- Ru (elemental ruthenium) in P6_3/mmc, no. 194, osmium on a ruthenium site at a coherent twin boundary (CTB) on (10-12): r²SCAN Q_Bader of Os on the tighter site of the fault plane -0.11 e, distance from Os to its nearest atom, on the tighter site in the fault plane 2.535 Å, QTAIM charge of Os at a site remote from the fault -0.12 e, shortest interatomic distance to Os at a site far from the fault 2.638 Å, relaxation volume at a bulk-like site far from the fault plane 0.5 Å^3